Calculated properties

formula  symmetry  functional  electron effective mass [mₑ]
MgBiO$_{2}$F  P4mm  r2SCAN  0.39
Fr$_{2}$SiS$_{3}$  C2/m  r2SCAN+rVV10  1.40